[DFT-r2SCAN] IrSr2O4 (space group P2/m, no. 10): average distance from the Sr site to its 6 nearest neighbors = 2.507 Å